DFT results

Q: What does r2SCAN meta-GGA give for an O atom (bonded to 2 In, 1 Ga and 1 Zn at 1.89 to 2.33 Å) in InGaZnO$_{4}$ (amorphous, quench rate = 270 K/ps) (defect-free, quenched sample 4) (remark: such values missed their lab check; a learned potential made the glass)?
A: The quadrupole coupling C_Q of ¹⁷O is 3.15 MHz and the field-gradient asymmetry η is 0.14.